{"formula": "wurtzite AlN", "case": "Ru_Al, charge 0, spin 1/2, about C1 symmetry, nucleus: Ru with 4 N at 2.01 to 2.10 Å, part of the defect and with the most spin", "xc": "PBEsol on HSE06 geometries", "remark": "transition-metal guests' couplings missed their lab check; the orbital term is left out, and may be large", "isotropic HFCC of ¹⁰¹Ru [MHz]": 28.5, "¹⁰¹Ru anisotropic hyperfine constant b (A∥ = a + 2b) [MHz]": 29.2}